DFT-HSE06 predicts that Pb3GeS3Se in R3m (on the lattice of Pb3SnS3Se) has a calculated electronic band gap of 1.0 eV.

ωB97X gives ScTlF6 in R-3 (on the lattice of InTlF6) a calculated electronic band gap of 11.3 eV.